{"formula": "N4TaW3", "sg": "Amm2", "xc": "PET-OMAD-S (machine-learned potential)", "remark": "without LO-TO splitting", "highest-frequency Γ mode without LO–TO splitting [cm-1]": 553}
{"formula": "CaHfO3", "sg": "R3c", "xc": "r2SCAN", "remark": "without LO-TO splitting", "highest-frequency Γ mode without LO–TO splitting [cm-1]": 796}
{"formula": "Ru5NiAl6", "sg": "P4/mmm", "xc": "PBEsol", "remark": "without LO-TO splitting", "highest-frequency Γ mode without LO–TO splitting [cm-1]": 372}
{"formula": "BaO10Si2Sr5", "sg": "Fmm2", "xc": "r2SCAN", "remark": "without LO-TO splitting", "highest-frequency Γ mode without LO–TO splitting [cm-1]": 939}
{"formula": "CdMgSe7Zn5", "sg": "Cm", "xc": "PBEsol", "remark": "without LO-TO splitting", "highest-frequency Γ mode without LO–TO splitting [cm-1]": 295}
{"formula": "AgBC4N4", "sg": "P-43m", "case": "uniaxial strain ∥ [111]: +1.5%", "xc": "PBEsol", "remark": "without LO-TO splitting", "highest-frequency Γ mode without LO–TO splitting [cm-1]": 2269}
{"formula": "hexagonal GaInO3", "case": "uniaxial strain ∥ [11-20]: -0.75%", "xc": "r2SCAN", "remark": "without LO-TO splitting", "highest-frequency Γ mode without LO–TO splitting [cm-1]": 674}
{"formula": "Ag2Cu3Ta", "sg": "P4mm", "xc": "HSE06", "remark": "without LO-TO splitting", "highest-frequency Γ mode without LO–TO splitting [cm-1]": 210}
{"formula": "Rb2LiYF6", "sg": "Fm-3m", "xc": "N12", "remark": "without LO-TO splitting", "highest-frequency Γ mode without LO–TO splitting [cm-1]": 485}
{"formula": "CaAuAs", "sg": "P63mc", "xc": "PBEsol", "remark": "without LO-TO splitting", "highest-frequency Γ mode without LO–TO splitting [cm-1]": 225}
{"formula": "S2Se3TeZn6", "sg": "P3m1", "xc": "PET-OMat-S (machine-learned potential)", "remark": "without LO-TO splitting", "highest-frequency Γ mode without LO–TO splitting [cm-1]": 311}
{"formula": "TaRhPdAg", "sg": "Pmmm", "xc": "PET-MAD-S 1.6 (machine-learned potential)", "remark": "without LO-TO splitting", "highest-frequency Γ mode without LO–TO splitting [cm-1]": 217}
{"formula": "ordered Rb0.5Li0.5O3", "sg": "C2/m", "xc": "PBEsol", "remark": "without LO-TO splitting", "highest-frequency Γ mode without LO–TO splitting [cm-1]": 1326}
{"formula": "Cd2HgSe3", "sg": "Cc", "xc": "Stillinger-Weber (force field)", "remark": "without LO-TO splitting", "highest-frequency Γ mode without LO–TO splitting [cm-1]": 250}
{"formula": "In2PAs", "sg": "P3m1", "xc": "r2SCAN", "remark": "without LO-TO splitting", "highest-frequency Γ mode without LO–TO splitting [cm-1]": 327}
{"formula": "Pb4SSe2Te", "sg": "P2/m", "case": "+0.8% biaxial strain in the (001) plane", "xc": "r2SCAN", "remark": "without LO-TO splitting", "highest-frequency Γ mode without LO–TO splitting [cm-1]": 162}